RuCp2 adsorbed on bare monoclinic ZrO2(001), coverage 0.93 per nm², intact by r2SCAN+rVV10 (remark: the surface is metastable, as it has a lower form; a bond of the surface opens) -> surface distortion energy 0.48 eV, deformation energy of the adsorbate 0.23 eV, interaction energy of the deformed adsorbate and surface -1.99 eV, nonlocal vdW term of the adsorption energy -0.67 eV
individual Hf atom on the (100) surface of Ag by transition-state theory on PBEsol with r2SCAN+rVV10's prefactor (remark: the same calculation in r2SCAN+rVV10 missed its lab check on barriers; the prefactor is assumed, and may be tenfold off) -> exchange frequency per pathway with a surface atom at 25 °C 1.5e+06 s⁻¹, exchange frequency per pathway with a surface atom at 100 °C 2.5e+07 s⁻¹, exchange frequency per pathway with a surface atom at 250 °C 6.4e+08 s⁻¹, exchange frequency per pathway with a surface atom at 400 °C 3.9e+09 s⁻¹
bilayer of GaSe-type GaInTe2 (Te-Ga-In-Te from the bottom) in AbbA CaaC stacking, sites lettered from the bottom, anions in capitals by HSE06-D3(BJ) on r2SCAN+rVV10 geometries (remark: not checked against measurements) -> change in electrostatic potential from the bottom vacuum to the top vacuum -197.9 mV
3-atom Nb nanocluster on adsorbate-free beta-Si3N4(0001), lowest form found, unreacted with the surface by GGA-PBEsol (remark: the same calculation in r2SCAN+rVV10 missed its lab check; a much lower form may have been missed; the surface is metastable, as it has a lower form) -> energy per atom relative to the bulk metal 0.38 eV
H loss from SiH3CH3* to give SiH2CH3* and H* on the Si-terminated (10-11) facet of hexagonal-phase MoSi2 by r2SCAN+rVV10//rev-vdW-DF2 (remark: not checked against measurements) -> reaction energy for separately adsorbed reactants and products -1.26 eV
Si-for-Se substitution in suspended single-layer penta-PdSe2 by dielectric-dependent range-separated hybrid r2SCAN -> stable charge state at midgap Fermi level 0.00 e, highest stable charge state 0.00 e, minimum stable charge state -1 e
ZnF2(110) with one added ZnF2 unit, ligand transfer F* + SiHCl(CH3)2 → Cl* + SiHF(CH3)2, which hands Cl to the added Zn atom (originally bonded to 5 F), 1.65 nm² cell by HSE06-D3(BJ)//r2SCAN+rVV10 (remark: not checked against measurements; the product has a lower form) -> E_rxn, isolated reactants to isolated products -0.55 eV, E_des(product) 0.99 eV
amorphous oxide with a metal composition of In:Ga:Zn = 2:1:2, Ga atom (bonded to 4 O; 3.80 Å from the defect) at interstitial H (charge +1; as a hydroxyl; nearest metals Zn at 2.4 Å, Zn at 2.4 Å, In at 2.5 Å, In at 2.6 Å and Ga at 2.7 Å) by r²SCAN (remark: such values missed their lab check; a learned potential made the glass) -> ⁷¹Ga quadrupolar coupling constant C_Q -16.6 MHz, EFG asymmetry parameter η 0.41
gas-phase protolysis Cu(dmap)2 + CH3OH → Cu(CH3O)(dmap) + Hdmap, Hdmap: 1-dimethylamino-2-propanol, dmap: 1-dimethylamino-2-propoxide by transition-state theory with Eckart tunneling on PW6B95-D3(BJ)//ωB97X-D3(BJ) (remark: the same calculation in ωB97M-V missed its lab check on rates; in ωB97M-V at 300 °C it's limited by the products' separation, so only an upper bound; overstated, as the saddle lies below the reactants) -> log₁₀ of the rate coefficient in cm³ molecule⁻¹ s⁻¹ at 100 °C in the high-pressure limit -19.0, log₁₀ of the rate coefficient in cm³ molecule⁻¹ s⁻¹ at 200 °C in the high-pressure limit -16.5, log₁₀ of the rate coefficient in cm³ molecule⁻¹ s⁻¹ at 300 °C in the high-pressure limit -15.2, log₁₀ of the rate coefficient in cm³ molecule⁻¹ s⁻¹ at 400 °C in the high-pressure limit -15.0
reaction Ru(acac)2(CO)2* → Ru(CH3C(O)CC(CH3)O)(acac)(CO)2* + H* on Al-terminated RuAl(100) precovered with 14.9 Al per nm², 1.61 nm² cell, acac: acetylacetonate by rev-vdW-DF2 (remark: this method missed its lab check on clean surfaces' barriers; the program warned about an electronic state; an adsorbed state may be short-lived; the layer is metastable) -> activation energy from the adsorbed reactant 1.57 eV
the aqueous oxidation of the Si-H bond of Si(SiH3)(OH)2-H (a cluster model of silicon) by peracetic acid with HF, 3 further explicit waters, etchant at 1 mol/L, its parts already together, multistep oxidation by ωB97M-V/SMD//B3LYP-D4 (remark: this method missed its lab check) -> Gibbs energy change ΔG for forming the prereaction complex from the separated reactants at 25 °C 13.5 kJ mol⁻¹, G(TS1) − ΣG(isolated reactants) at 25 °C (Si–O bond formation and 3 H transfers) 61.2 kJ mol⁻¹, G(adduct intermediate) − G(separated reactants) at 25 °C 44.1 kJ mol⁻¹, ΔG of TS2 relative to the separated reactants (H–O formation, Si–H and O–O cleavage, 4 H transfers, 25 °C) 102.6 kJ mol⁻¹, Gibbs energy ΔG of the post-reactive complex relative to the reactants at infinite separation (25 °C) -463.5 kJ mol⁻¹
fluorinated α-Al2O3(0001) with 10.2×10¹⁴ F/cm², ligand transfer F* + AlH(CH3)2 → H* + AlF(CH3)2, which hands H to a top Al atom (originally bonded to 2 O and 2 F), 1.37 nm² cell by HSE06-D3(BJ)//r2SCAN+rVV10 (remark: r2SCAN+rVV10 missed its lab check on barriers; a higher saddle may lie on the way; a lower path may exist; the saddle may be that of another motion; the starting site has a lower form) -> ΔE‡ relative to the adsorbed state 0.28 eV, ETS relative to the separated reactants -1.57 eV, energy barrier of the back reaction from the adsorbed products 0.58 eV, overall barrier including desorption (largest rise from any state to a later one) 1.92 eV
gaseous MnO2F, name: fluorodioxomanganese by binary-encounter-Bethe (BEB) theory on G0W0 levels//ωB97X-D3(BJ) (remark: not checked against measurements; a ground state's spin is unsure) -> total electron-impact ionization cross section Q_ion(100 eV) 7.28 Å², total electron-impact ionization cross section Q_ion(200 eV) 6.68 Å², total electron-impact ionization cross section Q_ion(500 eV) 4.45 Å², total electron-impact ionization cross section Q_ion(1000 eV) 2.85 Å²
polar Pca2_1 Hf0.5Zr0.5O2(001) slab between the Ti faces of two TiN(111) electrodes shorted together, 8 cation planes thick, ordered alloy, rock-salt TiN strained to fit the film, abrupt single-domain model, polarization counted from cubic fluorite, with V in place of all the outermost cations and 1/2 O added for each outermost cation at its top interface, polarized toward the top interface by r2SCAN+rVV10 (remark: not checked against measurements; sensitive to spin) -> D at the film center 64.9 μC/cm²
IrSi (Pnma), potassium substituting for iridium by optB86b-vdW on r2SCAN geometries (remark: not checked against measurements) -> solution energy of K relative to bulk K and bulk Ir 4.91 eV
amorphous oxide with a metal composition of In:Ga:Zn = 2:1:1, O atom (neighbours Zn at 1.90 Å (which has 4 O), Zn at 1.96 Å (4 O), Zn at 1.97 Å (3 O), In at 2.19 Å (6 O); H at 2.14 Å; 2.02 Å from the defect) at an O vacancy with one H 3.1 Å away (charge -1; as H on metal; the missing O was bonded to 1 Ga and 2 Zn; the metals nearest to the vacant site are Zn at 1.6 Å, Ga at 1.6 Å, Zn at 2.2 Å, Zn at 2.6 Å and In at 3.3 Å) by HSE06 on r2SCAN geometries (remark: such values missed their lab check; a learned potential made the glass; the structure isn't a minimum in HSE06; it may ionize in a larger cell; metals trap two of the electrons, and in HSE06 such forms are almost never as stable as charge +1) -> ¹⁷O quadrupole coupling constant (C_Q) 2.73 MHz, EFG asymmetry parameter η 0.67
GaN(10-10) with one OH on each top Ga and one H on each top N, after adsorption of 8.1 HF per nm², removal of one surface atom as NH3(g), 0.99 nm² cell by RPBE//r2SCAN+rVV10 (remark: not checked against measurements; a rebuilt layer, which a real surface needn't reach; an upper bound) -> lowest removal energy found among the sites, with any ligands supplied by the surface 0.95 eV
gaseous SnO2, name: tin dioxide by G0W0@ωB97X-D3(BJ)//ωB97X-D3(BJ) -> ionization energy of occupied level 1, counted from the highest, degenerate levels grouped 11.0 eV
Pca2_1 Hf0.5Zr0.5O2(111) ferroelectric capacitor with Pt(111) electrodes under short-circuit boundary conditions, 6 cation planes thick, ordered alloy, fcc Pt strained to fit the film, abrupt single-domain model, polarization counted from cubic fluorite, with Nb in place of all the outermost cations and 1/2 O added for each outermost cation at its top interface, polarized toward the top interface, at the interface that the polarization points away from by r2SCAN+rVV10 (remark: not checked against measurements; an electrode reconstructed; the film became distorted at an interface) -> distance between the film's outermost cation plane and the first electrode plane 3.01 Å, buckling Δz of the first electrode plane 0.16 Å, Bader charge summed over the near half of the electrode, per interface area 0.35 e/nm², average atoms-in-molecules (AIM) charge q(O) of the film's outermost oxygen -1.21 e, signed distance from the film's outermost cation plane to its outermost oxygen atom (outward positive) 1.09 Å
free pair of neutral lanthanum and lead atoms, lowest electronic state found, the interaction energy over the bare nuclei's repulsion by scalar-relativistic r2SCAN (remark: not checked against measurements; r2SCAN's free La atom has a configuration that isn't the lowest in CCSD(T); lacks spin-orbit coupling, which matters here) -> screening function of the repulsive pair potential at 1.2 Å 0.00296, screening function of the repulsive pair potential at 1.3 Å 0.00218, screening function of the repulsive pair potential at 1.4 Å 0.00162, screening function of the repulsive pair potential at 1.5 Å 0.00121, screening function of the repulsive pair potential at 1.6 Å 0.000892, screening function of the repulsive pair potential at 1.8 Å 0.000462
CoSi (P213), P migration by the interstitial mechanism, at rest P takes a site of Si and pushes that atom out by RPBE + harmonic transition-state theory on rescaled r2SCAN geometries and vibrations (remark: not checked against measurements; the barrier for three-dimensional diffusion is at rougher settings; one hop wasn't confirmed by a DFT saddle, so a barrier may be higher; most of the impurity would be trapped at vacancies, so a measured diffusivity would be lower; reaching this path from the most stable site may cost more) -> common logarithm of the diffusion constant in m² s⁻¹ at 100 °C -16.1, common logarithm of the diffusion constant in m² s⁻¹ at 400 °C -12.1, common logarithm of the diffusion constant in m² s⁻¹ at 800 °C -10.2, activation energy for diffusion from the Arrhenius slope at 400 °C 0.67 eV, log10 of the diffusion pre-exponential factor D0 (m²/s) at 400 °C -7.1
OH-terminated α-cristobalite SiO2(101), 4.9 single SiOH/nm², reaction O-Sb(OEt)2* + H2O + H2O → O-Sb(OH)(OEt)* + EtOH + H2O (co-reactant's ligand exchange; following O-H* + Sb(OEt)3 → O-Sb(OEt)2* + EtOH; the grafted Sb is bonded to one O of the surface), 1.63 nm² cell by RPBE//r2SCAN+rVV10 (remark: r2SCAN+rVV10 missed its lab check on barriers) -> transition-state energy relative to the adsorbed state 1.03 eV, TS energy vs. separated reactants 0.40 eV, reverse barrier height with respect to the products in their adsorbed state 0.13 eV, overall energy barrier including desorption (largest rise from any state to a later one) 1.03 eV
(OH + H)/Si0.5Ge0.5(100) (Si–OH and Ge–H on each dimer, alternate sides of the row), surface Ge atom (bonded to H and 2 Ge, and to C of the adsorbate; 1.4 Å below the adsorbate-free surface's top heavy atom) beside reacted CO (inserted into a surface Ge-Si bond), coverage 0.82 per nm² by r2SCAN ΔSCF on r2SCAN+rVV10 geometries (remark: one random arrangement of the alloy; a 3p hole stands in for the 3d one; other products may be lower) -> Ge 3d5/2 binding energy (referenced to the vacuum level of the adsorbate-free surface, calibrated to one measured line) 33.62 eV, Ge 3d5/2 relative binding energy (substrate line set to zero) 0.30 eV, initial-state component of the Ge 3d5/2 binding energy shift with respect to the substrate line 0.04 eV, core-hole screening contribution to the Ge 3d5/2 BE shift relative to the substrate signal 0.26 eV
(-111) facet of monoclinic HfO2 hydroxylated to 2.3 terminal and 2.3 bridging OH sites per nm², band of the symmetric C-H stretch of CH2 bonded to C and Si (one mode per cell) at the reacting site after the step O-H* + Si(nPr)Cl3 → O-Si(nPr)Cl2* + HCl, 1.3 nm² cell by rev-vdW-DF2 (remark: such values missed their lab check in r2SCAN+rVV10; the product may have lower forms) -> harmonic normal-mode frequency 2917 cm-1